Computed values

r2SCAN+rVV10 gives monolayer MoSe2 with an adsorbed Bi_6 cluster (minimum-energy surface-parallel geometry) (remark: the flat form isn't level) a minimum intra-cluster Bi-Bi bond length of 2.85 Å, a d_min to surface Se of 3.03 Å, a net atomic charge summed over the cluster, Bader method of 0.30 e, a Σm_Hirshfeld over the cluster atoms (spin only) of 0.2 μB and an adhesion energy of the cluster to the support, without cluster relaxation energy (positive = attractive) of 1.30 eV.